Calculated properties

formula	system	functional	remark	isotropic ²⁹Si hyperfine coupling a [MHz]	axial ²⁹Si hyperfine coupling b (A∥ = a + 2b) [MHz]
silicon	Hf_i, charge +1, spin 3/2, about Td symmetry, nucleus: Si with 4 Si at 2.34 to 2.36 Å, 4.54 Å from the atom with the most spin, mean of 12 alike	r²SCAN on HSE06 geometries	the isotropic part lacks core polarization	-5.22	-0.09